First-principles data

* lone P ad-atom on Co(0001): RPBE shortest adatom–Co bond length at the saddle point of the hop with the lowest activation energy 2.14 angstrom, height h at the TS of the most favorable hop, above the top atom of the clean surface 1.64 angstrom, q_Bader at the saddle point of the easiest hop -0.33 e, absolute Hirshfeld spin moment of the adatom at the saddle point of the easiest hop 0.05 μ_B